With r²SCAN+rVV10, we obtain for the (101) surface of LiGeTe2 (space group P2/m) a surface formation energy of 0.4 J/m2. Calculations on a (20$\bar{2}$3)-oriented TaFe$_2$ surface (space group P6$_3$/mmc) with r2SCAN yield a surface formation energy of 3.0 J/m2. Calculations on the (141) surface of Li3GaBi2 (space group Ibam) with r²SCAN+rVV10 yield a surface formation energy of 0.5 J/m2. Calculations on a (10$\bar{1}$0)-oriented KBa$_2$BiFe$_4$O$_{10}$ surface (space group P6$_3$mc) with r2SCAN (remark: may be polar) yield a surface formation energy of 1.1 J/m2. Calculations on a (10$\bar{1}$1)-oriented ordered ZrSb$_{0.5}$P$_{0.5}$ surface (space group P6$_3$/mmc) with r2SCAN yield a surface formation energy of 1.4 J/m2. With r2SCAN, we obtain for the (21-30) surface of Th3Fe14Be (space group P-62m) a surface formation energy of 1.9 J/m2. With r2SCAN, we obtain for a (1 1 2)-oriented MgBe(SeO$_4$)$_2$ surface (space group P$\bar{4}$) a surface formation energy of 0.5 J/m2. Calculations on a (1 0 3)-oriented Fr$_2$SrCdAt$_6$ surface (space group I4/m) with r²SCAN+rVV10 yield a surface formation energy of 0.3 J/m2. With r2SCAN, we obtain for a (1 1 1)-oriented FeNi$_3$ surface (space group I4/mmm) a surface formation energy of 2.5 J/m2. With r2SCAN, we obtain for a (11$\bar{2}$0)-oriented Cs$_4$(CN)Br$_3$ surface (space group R3m) a surface formation energy of 0.2 J/m2. Calculations on the (112) surface of TaNiAs (space group Pnma) (no spin) with r2SCAN yield a surface formation energy of 1.3 J/m2. Calculations on the (010) surface of Cs4PH2I3 (space group Fmm2) with r2SCAN yield a surface formation energy of 0.1 J/m2.